Calculated properties

[HSE12s] NbTi2Mo2S10 in Cm: electronic density of states near the Fermi level (within about 0.4 eV) = 0.309 states/eV per atom
[DFT-PBEsol] rhombohedral CHf8N4 in R-3m, No. 166, substitutional S on the N site (site 2 of 2), 1 in every 8 substituted: energy of substitution = 2.12 eV
[DFT-HSE06] cubic CaGaIrTi in F-43m, No. 216: isotropic Poisson ratio (VRH) = 0.330, isotropic aggregate VP = 4.846 km s⁻¹, isotropic aggregate VS = 2.439 km s⁻¹, Debye temperature derived from elastic moduli = 319.9 K
[DFT-PBEsol] Sb2Se2Te in R-3m, V substituting for Sb, 1 in 14: total spin magnetic moment of the cell = 2 μB, maximum spin magnetic moment on a single atom = 2.536 μB
[DFT-r2SCAN] monoclinic Rb2Te5 in C2/m, No. 12, (110) facet, thickness t = 13.5 Å: computed direct band gap = 1.152 eV
[PBEsol+DMFT] hexagonal AsMoNi in P-62m, No. 189: maximum dynamically screened moment of a d shell in the paramagnetic state = 0.187 μB, maximum instantaneous local moment of a d shell = 1.794 μB
[DFT-r2SCAN] fluorite-type plutonium dihydride, neutral Pu vacancy, H-rich case, periodic cell with 24 atoms (remark: not the ground state): E_f = 0.52 eV
[DFT-HSE06] monoclinic Ge7Si4Sn in Pm, No. 6, substitutional As on the Si site (next to 3 Ge and 1 Si), doped with 25% arsenic: computed highest occupied to lowest unoccupied eigenvalue gap = 0.000 eV